trigonal Ti₄Si₂CN (space group P3̄m1), neutral nitrogen antisite on the carbon site, 32-atom cell, from the pure elements by PET-OMat-S (machine-learned potential) => defect formation energy -1.84 eV
orthorhombic Rh₂Ta (space group Pnma), (001) face, 4.1 Å film by r2SCAN+SOC => DOS within ~0.2 eV of EF 0.642 states/eV per atom
BaCa3Zn2N2Sb2 (space group Pm) by HSE06 hybrid DFT => theoretical bandgap energy 0.85 eV
LaRuPdSi2 (space group I-4m2), (100) surface, 6.2 Å film by HSE06 hybrid DFT => DOS within ~0.2 eV of EF 0.460 states/eV per atom
tetragonal FeK₂GeTe₄ (space group I4̄2m) by r2SCAN meta-GGA => maximum atom-resolved spin moment 3.513 μ_B
rhombohedral Rh₃La₂Ge (space group R3̄m), substitutional indium on the germanium site, 1 in 4 by N12 (remark: doubtful: it includes the strain energy of another functional's geometry) => substitutional energy 1.08 eV
UAsS (space group I4/mmm), neutral S vacancy, 30-atom cell by SOGGA (remark: doubtful) => total spin magnetic moment of the cell 21.34 μ_B
CrPt5 (space group P4/mmm), (110) surface, 7.7 Å film by r2SCAN+rVV10 => DOS within ~0.2 eV of EF 1.080 states/eV per atom, spin polarization around the Fermi energy 33.49 %, maximum atom-resolved spin moment 3.741 μ_B
orthorhombic Ti₅C₄O (space group Immm), (001) face, 7.6 Å film by HSEsol => theoretical bandgap energy 0.00 eV
monoclinic Sn₃PbS₄ (space group Pm) by rev-vdW-DF2 => orientationally averaged effective hole mass (harmonic average) 0.173 m₀
C15 Cr₂Ti, substitutional cobalt on the chromium site, 25% Co by r2SCAN meta-GGA => lattice parameter a 6.762 Å, average of the 6 shortest interatomic distances from the doping site 2.434 Å, relative change in mean atomic volume -2.838 %
cubic Al₂CuCo (space group Fm3̄m), neutral aluminum antisite on the cobalt site, 32-atom cell by BEEF-vdW => DOS within ~0.4 eV of EF 0.421 states/eV per atom
rhombohedral ordered GaP₀.₈₇₅As₀.₁₂₅ (space group R3), neutral arsenic antisite on the gallium site (site 3 of 4), 32-atom cell, from the pure elements by r2SCAN meta-GGA => defect formation energy 1.63 eV
tetragonal Al₂Ru₃Ta (space group P4/mmm), substitutional hafnium on the tantalum site, 1 in 4 by optB88-vdW => DOS within ~0.4 eV of EF 0.447 states/eV per atom
tetragonal ordered GeTe₀.₅Se₀.₅ (space group P4/mmm) by rev-vdW-DF2 => modulus of rigidity (Hill average) 43.61 GPa, VRH-averaged elastic modulus E 103.2 GPa, Poisson's ratio from the Hill-averaged bulk and shear moduli 0.183
monoclinic GaCdAgTe₃ (space group Cm), (010) face, 8.9 Å film by rMS-RPBEl (remark: doubtful: it includes the strain energy of another functional's geometry) => surface energy per unit area 0.12 J/m²
SrHN (space group Pnma), (010) surface, 9.7 Å film by HSE12 (remark: doubtful: it includes the strain energy of another functional's geometry) => surface energy per unit area 0.82 J/m²
monoclinic Sn₂TaS₆ (space group C2/m) by rVV10 => DOS within ~0.2 eV of EF 0.231 states/eV per atom, modulus of rigidity (Hill average) 21.03 GPa, VRH-averaged elastic modulus E 52.90 GPa, Poisson's ratio from the Hill-averaged bulk and shear moduli 0.258
tetragonal Ti₅Se₄ (space group I4/m), substitutional platinum on the titanium site (12-fold site), 1 in 15 by v2-sregTM => DOS within ~0.4 eV of EF 0.765 states/eV per atom
hexagonal GaZn₂Rh (space group P6₃/mmc) by DFT (PBEsol) => atomic volume 14.9 Å^3/atom
tetragonal NiCaCN (space group P4/nmm), (100) face, 10.3 Å film by DFT (PBEsol) => DOS within ~0.2 eV of EF 0.439 states/eV per atom
trigonal Co₃IrRu₃ (space group P3m1) by DFT-LDA => DOS within ~0.4 eV of EF 1.149 states/eV per atom, spin polarization around the Fermi energy -8.70 %, maximum atom-resolved spin moment 1.620 μ_B
tetragonal NiCo₂Mo (space group I4̄m2), (100) face, 3.5 Å film by r2SCAN meta-GGA => work function 4.56 eV
tetragonal FeScC₂ (space group P4/nmm), substitutional molybdenum on the iron site, 1 in 8 by HSE06 hybrid DFT (remark: doubtful: it includes the strain energy of another functional's geometry) => substitutional energy 0.69 eV